First-principles data

Al$_{3}$BSb$_{3}$As (Amm2, no. 38); r²SCAN; formation energy: -0.1 eV atom⁻¹
BeCdGeSO3 (P1); HSE; formation energy: -1.6 eV atom⁻¹
V$_{3}$Zn (Cmmm, no. 65); MS-B86bl; formation energy: 0.0 eV atom⁻¹
chalcopyrite copper thiogallate; HSE (remark: doubtful: it includes the strain energy of another functional's geometry); formation energy: -0.7 eV atom⁻¹
CrMoCo$_{8}$ (P4/m, no. 83); r²SCAN (remark: doubtful); formation energy: 0.1 eV atom⁻¹
CdMg$_{3}$S$_{3}$Se (R3m, no. 160); r2SCAN+D3(BJ)-ATM (remark: doubtful: it includes the strain energy of another functional's geometry); formation energy: -1.4 eV atom⁻¹
ZnSn$_{3}$ (I4/mmm, no. 139); r²SCAN; formation energy: 0.3 eV atom⁻¹
V$_{2}$O (P-3m1, no. 164); HSE; formation energy: -1.3 eV atom⁻¹ [measured: V2O (phase not stated): formation enthalpy = -456 kJ/mol]